Simulation summary

GaN, substitutional germanium on the nitrogen site, charge +2, spin 3/2, about C3v symmetry, nucleus: Ga with 4 N at 1.92 to 1.96 Å, 5.0 Å from the atom with the most spin, mean of 6 alike by r2SCAN on HSE06 geometries (remark: the isotropic part lacks core polarization; in a test radical the isotropic part was over 25% off the all-electron value) -> isotropic hyperfine parameter a(⁶⁹Ga) 3.48 MHz, axial hyperfine coupling constant b of ⁶⁹Ga (with A∥ = a + 2b) 1.49 MHz